Computed values

r2SCAN+rVV10 run on a-Al2O3 slab with 7.2 surface OH per nm², reaction HfCl4 → HfCl3* + Cl*, 1.11 nm² cell (remark: this method missed its lab check on barriers; one patch of a glass that a learned potential made; other bonds change too; the slab has a lower form) finished: transition-state energy (relative to the separated reactants) = -2.42 eV